First-principles data

Hf3PTe3 in P21/m, Se substituting for Te (4-fold site), 1 in 12 by r2SCAN+D3(BJ)-ATM+SOC (remark: doubtful: it includes the strain energy of another functional's geometry) => substitution energy -0.78 eV
LaNiSb in P6₃/mmc, #194, substitutional Si impurity at the Sb site, 1/8 substitution by r2SCAN+SOC => substitution energy 0.69 eV
ferroelectric LiNbO3 in R3c, Au substituting for Li, 1 in 8 by HSE => substitution energy 5.76 eV
Al₃NPAs in P1, #1, substitutional Si impurity at the P site (site 2 of 2), 1/8 substitution by r²SCAN (remark: doubtful) => substitution energy 2.48 eV
Fe₂Co₃Ni₃ in P-1, #2, substitutional Ru impurity at the Fe site, 1/8 substitution by r²SCAN (remark: doubtful: it includes the strain energy of another functional's geometry) => substitution energy 0.54 eV
fluorite-type PtSn₂, substitutional Au impurity at the Sn site, 1/16 substitution by HSE (remark: doubtful: it includes the strain energy of another functional's geometry) => substitution energy 0.29 eV
CdHg₂S₃ in Cc, #9, substitutional Br impurity at the S site (site 3 of 3), 1/18 substitution by r2SCAN+D3(BJ) => substitution energy 0.05 eV
SnGe₄ in Cm, #8, substitutional Bi impurity at the Sn site (site 1 of 2), 1/6 substitution by GGA-PBEsol => substitution energy 0.88 eV
IrIn3 in P42/mnm, Tl substituting for In (2-fold site), 1 in 24 by GGA-PBEsol => substitution energy 0.49 eV
In₃Ga₅As₈ in Fmm2, #42, substitutional Ge impurity at the As site (next to 4 Ga), 1/16 substitution by GGA-PBEsol => substitution energy 1.03 eV
Ag2IrF6 in P-31m, Hg substituting for Ag, 1 in 6 by r²SCAN => substitution energy 0.00 eV
L10 AuCu, substitutional In impurity at the Au site, 1/16 substitution by rMS-RPBEl (remark: doubtful: it includes the strain energy of another functional's geometry) => substitution energy 0.10 eV
Ti6Ni7Al16 in Fm-3m, Zn substituting for Al (12-fold site), 1 in 16 by DFT-LDA (remark: doubtful: it includes the strain energy of another functional's geometry) => substitution energy 0.48 eV
Sc₄PtCu₂Al in R-3m, #166, substitutional Ni impurity at the Cu site, 1/8 substitution by GGA-PBEsol => substitution energy -0.35 eV
TaCoSi in F-43m, #216, substitutional W impurity at the Ta site, 1/8 substitution by GGA-PBEsol => substitution energy 1.61 eV
Ti₃Sn in Pm-3m, #221, substitutional Hf impurity at the Sn site, 1/8 substitution by r2SCAN-L (remark: doubtful: it includes the strain energy of another functional's geometry) => substitution energy 1.29 eV
MgV2P2O10 in C2/m, Cr substituting for V, 1 in 6 by HSE => substitution energy 2.77 eV
MgAg₂SnSe₄ in I-42m, #121, substitutional Cd impurity at the Ag site, 1/10 substitution by GGA-PBEsol => substitution energy -0.41 eV
MgHfN₂ in I4₁/amd, #141, substitutional Au impurity at the Mg site, 1/8 substitution by DFT-LDA (remark: doubtful: it includes the strain energy of another functional's geometry) => substitution energy 5.49 eV
Pt9CuSn2 in P4/mmm, Au substituting for Pt (site 4 of 4), 1 in 18 by rev-vdW-DF2 (remark: doubtful: it includes the strain energy of another functional's geometry) => substitution energy 0.20 eV
tetradymite-type Bi₂Se₂Te, substitutional Cd impurity at the Bi site, 1/14 substitution by N12 (remark: doubtful: it includes the strain energy of another functional's geometry) => substitution energy 0.64 eV
Cu3Sn in P63/mmc, Fe substituting for Sn, 1 in 6 by PET-OMat-S (machine-learned potential) => substitution energy 1.02 eV
HfW3N2 in P4mm, C substituting for N (next to 4 Hf and 2 W), 1 in 8 by vdW-DF (remark: doubtful: it includes the strain energy of another functional's geometry) => substitution energy 1.83 eV
CuAlSeTe in I2₁2₁2₁, #24, substitutional Sb impurity at the Se site, 1/8 substitution by r²SCAN => substitution energy 1.94 eV